Computed values

| crystal | system | theory | mean atomic charge of Sc from Bader analysis [e] | mean atomic charge of Hf from Bader analysis [e] | mean atomic charge of O from Bader analysis [e] |
|---|---|---|---|---|---|
| HfO2:Sc (12.5 cat%) in the monoclinic P21/c phase with compensating V_O on 3.12% of sites | clamped to the polar phase's (001) plane at 0% biaxial strain, in its own lowest orientation, one quasi-random Hf28Sc4O62 cell | r2SCAN+rVV10 | 2.11 | 2.71 | -1.36 |